Simulation summary

ωB97X-D3(BJ) predicts that the gas-phase oxidative addition NbHCp2 + HI → NbH2Cp2I has a q_Hirshfeld(Nb) in the product of 0.46 e.